Computed values

When NiGe2 (nickel digermanide) (No. 58) is calculated with PBEsol+DMFT, the largest paramagnetic-state d-shell local moment at long times is 0.041 μB, the highest instantaneous on-site magnetic moment of the d electrons is 0.995 μB and the effective mass enhancement is 1.095.